Calculations on Ni3 Ti2 (C2/m, no. 12) with HSE06 yield a theoretical energy band gap of 0.00 eV. With r2SCAN+D3(BJ), we obtain for indium monosulfide (R3̄m, no. 166) a lowest optical-branch frequency at the BZ center (negative for an imaginary mode) of 48.09 cm-1. Calculations on ordered LaGa₀.₅Al₀.₅ (R3m, no. 160) with rVV10 yield a mass density of 5.642 g cm⁻³, an average nearest-neighbor distance of 2.938 Å, an a-axis length of 4.685 Å and an avg. NN distance at the La site (6 neighbors) of 3.246 Å. Calculations on K1 O2 Rb1 Tl2 (Cm, no. 8) (ε_biax = -0.8% in the (010) plane) with TPSSh yield a theoretical direct band gap of 2.406 eV. With optPBE-vdW, we obtain for H6 Mg2 Sr1 (P3̄1m, no. 162) a GH of 22.70 GPa, a VRH Young's modulus of 56.86 GPa, an elastic stiffness c11 of 78.26 GPa, an elastic stiffness c12 of 23.59 GPa and an elastic stiffness c13 of 21.47 GPa. Calculations on SnGe4SSe4 (R3m) (-3% uniaxial strain along [0001], other dimensions held) with PBEsol (remark: doubtful: it relaxed to a cell whose proportions differ from the given one's by over 8%) yield a lowest optical-branch frequency at the BZ center (negative for an imaginary mode) of 38.70 cm-1. With vdW-DF2, we obtain for delafossite PdCoO2 (R-3m) (-1.2% biaxial strain in the (0001) plane) an electronic density of states near the Fermi level (within about 0.2 eV) of 0.230 states/eV per atom, an average Fermi velocity of 3.873 10⁵ m/s, an energy difference ΔE with respect to the unstrained lattice of 3.505 meV atom⁻¹ and an average in-plane stress (tensile positive) of -4.029 GPa. In experiments on BaAl2O4 (P63), the band gap is 5.8 eV (approximate). With HSE06, we obtain for barium aluminate (P6₃22, no. 182) a theoretical energy band gap of 5.60 eV. Calculations on Ba3 Ga4 Si4 Sr1 (P6̄m2, no. 187) (-2.25% strain applied along the [0001] axis) with PBEsol yield an electronic density of states near the Fermi level (within about 0.4 eV) of 0.463 states/eV per atom, an energy difference ΔE with respect to the unstrained lattice of 3.058 meV atom⁻¹ and a uniaxial stress (+ tensile, − compressive) of -1.734 GPa. With RPA@r2SCAN, we obtain for PtAu (Pmmn) a formation energy of 0.06 eV/atom. Calculations on Ni2 W1 (Immm, no. 71) (ε_biax = +1% in the (001) plane) with r2SCAN yield a distance from nickel to the furthest atom in its first coordination sphere of 2.659 Å and a strain along the (001) plane normal of -0.670 %. With LDA, we obtain for Cs1 Rb1 Sc2 Se4 (P6̄m2, no. 187) a B0 of 48 GPa. Calculations on Al1 B1 Ti3 (Pm3̄m, no. 221) with r2SCAN (remark: without LO-TO splitting) yield a maximum zone-center phonon frequency (no LO-TO splitting) of 712 cm-1. With PBEsol, we obtain for Co1 Cu1 (Pm3̄m, no. 221) a mean atomic volume of 10.9 Å3/atom. With BLYP, we obtain for Br1 Cs1 F2 (P6₃/mmc, no. 194) (remark: doubtful: it relaxed to a cell whose proportions differ from the given one's by over 8%; without LO-TO splitting) a maximum zone-center phonon frequency (no LO-TO splitting) of 469 cm-1. Calculations on C1 N1 Nb1 Ti1 (R3̄m, no. 166) with PET-OMAD-S (machine-learned potential) yield a B0 of 270 GPa.